First-principles data

formula	system	functional	remark	mean energy of the minority-spin Ti d level in the conduction band above the valence band edge [eV]	minority-spin Ti d resonant band minimum in the conduction band relative to the VBM [eV]	E_top of the minority-spin Ti d conduction-band level − E_VBM [eV]	filling of the minority-spin CB level with Ti d character [%]	share on Ti of the minority-spin Ti d level in the conduction band [%]
InP:Ti (F-43m, N_Ti = 6.1×10²⁰ cm⁻³, 3.12% of In sites)	supercell with periodic neutral dopants, lattice constants from r2SCAN+rVV10 for the undoped host, -42m site, no spin-orbit	LAK on r2SCAN geometries	not checked against measurements; another form is close in energy, and other methods may prefer it	2.39	1.94	3.08	0.0	55